Simulation summary

Within HSE06, an N vacancy with added F near the interface of SiO2 on the polar faces of GaN (d = 1.3 Å into GaN, interface 1: Ga-polar GaN(0001)/SiO2) (remark: one site in one model; shallow levels aren't counted; its depth differs with its charge) is found to have a thermodynamically stable charge state for EF at the GaN valence band maximum of 2 e and a favored charge state under n-type-limit conditions, EF = EC of GaN of 0.00 e.

Within HSE06, a near-interface Si dangling bond backed by three N, Si3N4 on the polar faces of GaN (interface 2, GaN (000-1) (N face)/amorphous Si3N4, d = 5.1 Å into the Si3N4) (remark: one site in one model; shallow levels aren't counted) is found to have a thermodynamically stable charge state for EF at the GaN valence band maximum of 1 e and a favored charge state under n-type-limit conditions, EF = EC of GaN of -1 e.